{"formula": "(101) surface of α-cristobalite SiO2 with 4.9 Q³ silanols/nm²", "case": "band of the Si-O stretch of OH bonded to Si (mixed with the motion of the slab's own bonds; bend of OH bonded to Si; the higher in wavenumber of 2 such; 4 modes per cell) at the reacting site after the step O-H* + MoCl5 → O-MoCl4* + HCl, 1.6 nm² cell", "xc": "DFT (PBEsol)", "remark": "not checked against measurements; the product may have lower forms", "integrated IR absorption intensity per cell, polarised along the surface normal [km/mol]": 490}